Computed values

We ran r²SCAN+rVV10 on an inhibitor layer of butanethiol (bound by BuSH → C4H9S* + ½ H2) on bare Cu(111) (1.48 nm² cell, 0.7 molecules per nm²) and found that its average S-Cu bond length to the surface is 2.25 angstrom, its mean Bader charge of the largest adsorbed fragment of a molecule is -0.37 e and its dipole moment change per cell with respect to the uninhibited surface (positive end outward = positive) is 0.53 e Å.